Simulation summary

[PBE] orthorhombic ZnCdTi2C2Se2 in Pmm2, periodic 2/2 multilayer: density of states within about 0.4 eV of the Fermi level = 0.160 states/eV per atom